* Zr(NEtMe)4 adsorbed on amorphous Al2O3 with 7.2 F per nm², coverage 0.45 per nm², intact: HSE06-D3//r2SCAN+rVV10 (remark: not checked against measurements; one small patch, and a learned potential made the glass; the surface is metastable, as it has a lower form) adsorption energy (negative if bound) -2.72 eV